Calculated properties

## Sn$_{3}$(PO$_{4}$)$_{2}$ (tin(II) phosphate) (P2$_{1}$/c, monoclinic), (10-2) surface, outermost layer O, subsurface O and 2 Sn, from the bulk band edges
r2SCAN meta-GGA results
E$_{vac}$ − E$_{CBM}$: 2.59 eV

## Y$_{4}$Zr$_{3}$O$_{12}$ (P-1, triclinic), (21-3) surface, outermost layer Y$_{2}$ZrO$_{6}$, subsurface Zr, from the bulk band edges
HSE06 hybrid DFT results
E$_{vac}$ − E$_{CBM}$: 0.70 eV

## BaNi$_{2}$V$_{2}$O$_{8}$ (barium nickel vanadate) (R-3, rhombohedral), (01-15) surface, outermost layer O, subsurface 2 O, from the bulk band edges
HSE06 hybrid DFT results
E$_{vac}$ − E$_{CBM}$: 3.78 eV

## RbSbBrF$_{3}$ (P-1, triclinic), (001) surface, outermost layer F, subsurface Rb, from the bulk band edges
HSE06 hybrid DFT results
E$_{vac}$ − E$_{CBM}$: 1.92 eV

## Sn2IF3 (Cmcm), (172) surface, ending in Sn0.5I0.5 (out of Sn2IF3) over Sn1.5I0.5F3 (out of Sn2IF3) and Sn2IF3, from the bulk band edges
r2SCAN meta-GGA results
E$_{vac}$ − E$_{CBM}$: 2.89 eV

## Ba7In2Se6F8 (C2/m), (010) surface, ending in Ba7In2Se6F8 over Ba7In2Se6F8, from the bulk band edges
r2SCAN meta-GGA results
E$_{vac}$ − E$_{CBM}$: 2.67 eV

## Ba2Ge2Te5 (Pna21), (010) surface, ending in Te over Ge, Te, Ba, Ba and Te, from the bulk band edges
r2SCAN+rVV10 results
E$_{vac}$ − E$_{CBM}$: 3.85 eV

## K$_{2}$SnCl$_{4}$·H$_{2}$O (Pnma, orthorhombic), (011) surface, outermost layer K, subsurface ClH, from the bulk band edges
HSE06 hybrid DFT results
E$_{vac}$ − E$_{CBM}$: 1.44 eV

## zircon-type yttrium phosphate, (101) surface, outermost layer Y, subsurface 2 O, from the bulk band edges
HSE06 hybrid DFT results
E$_{vac}$ − E$_{CBM}$: -1.52 eV

## InAl$_{4}$Sb$_{5}$ (Imm2, orthorhombic), (010) surface, outermost layer InSb, subsurface AlSb, from the bulk band edges
HSE06 hybrid DFT results
E$_{vac}$ − E$_{CBM}$: 3.34 eV

## As$_{2}$O$_{3}$ (arsenic trioxide) (P2$_{1}$, monoclinic), (10-5) surface, outermost layer O, subsurface AsO$_{2}$, from the bulk band edges
r2SCAN+rVV10 results
E$_{vac}$ − E$_{CBM}$: 3.07 eV

## KZnPO4 (Pna21), (100) surface, ending in half a plane of K over O, Zn, PO, 2 O, 2 O, PO, Zn, O, 2 K and O, from the bulk band edges
HSE06 hybrid DFT results
E$_{vac}$ − E$_{CBM}$: 0.75 eV

## vacancy-ordered double perovskite cesium hexachlorostannate, (111) surface, outermost layer CsCl$_{3}$, subsurface Sn, from the bulk band edges
HSE06 hybrid DFT results
E$_{vac}$ − E$_{CBM}$: 3.73 eV

## La5CuTi2O7S5 (Pnma), (100) surface, ending in S over O, from the bulk band edges
HSE06 hybrid DFT results
E$_{vac}$ − E$_{CBM}$: 2.83 eV

## SrGe$_{2}$O$_{5}$ (P-1, triclinic), (100) surface, outermost layer O, subsurface Sr, from the bulk band edges
r2SCAN meta-GGA results
E$_{vac}$ − E$_{CBM}$: 4.53 eV

## CsTbSiS$_{4}$ (P2$_{1}$2$_{1}$2$_{1}$, orthorhombic), (011) surface, outermost layer S (out of 3 S), subsurface half a layer of Tb, S, Si, 2 S (out of 3 S) and Cs, from the bulk band edges
r2SCAN+rVV10 results
remark: 4f levels left out
E$_{vac}$ − E$_{CBM}$: 2.81 eV

## AgInSeS (I2$_{1}$2$_{1}$2$_{1}$, orthorhombic), (101) surface, outermost layer Se, subsurface In, from the bulk band edges
HSE06 hybrid DFT results
E$_{vac}$ − E$_{CBM}$: 4.93 eV

## Rb2Pt3US6 (Fmmm), (010) surface, ending in half a plane of Rb over Rb, from the bulk band edges
HSE06 hybrid DFT results
E$_{vac}$ − E$_{CBM}$: 1.78 eV

## Co$_{2}$(OH)$_{3}$Cl (cobalt hydroxychloride) (C2/m, monoclinic), (100) surface, outermost layer Cl, subsurface OH, from the bulk band edges
HSE06 hybrid DFT results
E$_{vac}$ − E$_{CBM}$: 2.31 eV

## Ba2ZnMoO6 (Fm-3m), (110) surface, ending in 2 O over Ba2ZnMoO2, from the bulk band edges
HSE06 hybrid DFT results
E$_{vac}$ − E$_{CBM}$: 3.35 eV

## cubic BaZrO3 (Pm-3m), (100) surface, ending in BaO over ZrO2, from the bulk band edges
r2SCAN meta-GGA results
E$_{vac}$ − E$_{CBM}$: 0.25 eV

## zircon-type erbium orthovanadate, (100) surface, outermost layer O, subsurface ErVO$_{2}$, from the bulk band edges
HSE06 hybrid DFT results
remark: 4f levels left out
E$_{vac}$ − E$_{CBM}$: 4.29 eV

## C4H6ClCuN10 (P2/c), (010) surface, ending in Cl over half a plane of H and 2 C, from the bulk band edges
HSE06 hybrid DFT results
E$_{vac}$ − E$_{CBM}$: 5.33 eV

## MgAl$_{2}$O$_{4}$ (magnesium aluminate) (Cmcm, orthorhombic), (001) surface, outermost layer half a layer of O, subsurface Al, from the bulk band edges
r2SCAN meta-GGA results
E$_{vac}$ − E$_{CBM}$: 1.40 eV

## euclase (BeAlSiO$_{4}$(OH)), (001) surface, outermost layer H, subsurface half a layer of O, BeO (out of BeSiO$_{2}$), half a layer of Al, SiO (out of BeSiO$_{2}$), half a layer of O, O and H, from the bulk band edges
HSE06 hybrid DFT results
E$_{vac}$ − E$_{CBM}$: 0.26 eV

## Sr$_{3}$ZnNb$_{2}$O$_{9}$ (strontium zinc niobate) (P-3m1, trigonal), (01-11) surface, outermost layer SrO (out of Sr$_{3}$O$_{3}$), subsurface ZnNb$_{2}$O$_{6}$, from the bulk band edges
HSE06 hybrid DFT results
E$_{vac}$ − E$_{CBM}$: 1.14 eV

## InGa$_{7}$N$_{8}$ (Cm, monoclinic), (001) surface, outermost layer Ga$_{2}$N, subsurface N, from the bulk band edges
r2SCAN meta-GGA results
E$_{vac}$ − E$_{CBM}$: 4.16 eV

## Pb$_{7}$SnTe$_{8}$ (Fm-3m, cubic), (100) surface, outermost layer Pb$_{3}$SnTe$_{4}$, subsurface Pb$_{4}$Te$_{4}$, from the bulk band edges
r2SCAN+rVV10 results
E$_{vac}$ − E$_{CBM}$: 3.71 eV

## MgCN$_{2}$ (magnesium cyanamide) (P6$_{3}$/mmc, hexagonal), (10-12) surface, outermost layer N, subsurface C, from the bulk band edges
r2SCAN meta-GGA results
E$_{vac}$ − E$_{CBM}$: 2.01 eV

## Pb$_{2}$CdO$_{2}$Cl$_{2}$ (C2/m, monoclinic), (20-3) surface, outermost layer Cl, subsurface Pb, Cd and O, from the bulk band edges
r2SCAN+rVV10 results
E$_{vac}$ − E$_{CBM}$: 3.52 eV

## C$_{8}$H$_{24}$Cl$_{4}$N$_{2}$Pb (Cmc2$_{1}$, orthorhombic), (100) surface, outermost layer H, subsurface 2 H, C and C, from the bulk band edges
HSE06 hybrid DFT results
E$_{vac}$ − E$_{CBM}$: 1.80 eV

## wurtz-kesterite Li$_{2}$CoSnS$_{4}$, (011) surface, outermost layer Li$_{0.5}$S (out of LiS), subsurface CoS, from the bulk band edges
r2SCAN meta-GGA results
E$_{vac}$ − E$_{CBM}$: 4.35 eV